Computed values

Formula  Symmetry  Method  Result
NaSnN  P63mc  r²SCAN with independent particles and rev-vdW-DF2's gap  electronic permittivity by independent particles 8.59; spread of the onset of absorption between polarisations 0.40 eV
tetragonal ZnBaGeF  P4/nmm  r²SCAN+rVV10  volume 21.3 Å³/atom
Ga12P10Se2S  P21  r2SCAN  net magnetic moment 0.00 μB/atom
cubic VLiK₂F₆  Fm3̄m  PET-OMat, quasi-harmonic to first order (on a structure that the potential relaxed and DFT didn't)  mean linear thermal expansion at 300 K by a learned potential 42.1 10⁻⁶/K; mean Grüneisen parameter at 300 K by a learned potential 1.96; thermal expansion along a at 300 K by a learned potential 42.1 10⁻⁶/K; thermal expansion along b at 300 K by a learned potential 42.1 10⁻⁶/K; thermal expansion along c at 300 K by a learned potential 42.1 10⁻⁶/K